We ran HSE06 on BeSiN2 (space group Pmc21) and found that its net moment is 0.00 μB per atom. We ran r2SCAN on Zr2NbBeB5 (zirconium niobium beryllium boride) (space group Amm2) and found that its net moment is 0.00 μB per atom.